Simulation summary

CoSnTh [Pnma, No. 62] by r2SCAN => net magnetic moment μ 0.33 μB per atom
θ-CuAl2 [I4/mcm], (211) surface by r2SCAN => surface energy γ 1.25 J/m²